With TM, we obtain for Al3CuPt2Y3 (#189) a calculated band gap Eg of 0.00 eV.
With r2SCAN, we obtain for LiNbO3-type MgSiO3 (at 3 GPa) a frequency of the lowest Γ-point optical mode (negative values denote imaginary frequencies) of 290.8 cm^-1, a direction-averaged lattice contribution to the thermal conductivity at 300 K of 23.67 W/mK, a κL perpendicular to c at 300 K of 23.95 W/mK, a phonon thermal conductivity along the c-axis at 300 K of 23.09 W/mK and a mean κ_lat of the monoisotopic crystal at T = 300 K of 24.07 W/mK. In the lab, MgSiO3 (enstatite, Pbca) at ambient pressure shows a thermal conductivity of 4.34 W/(m K) (293 K).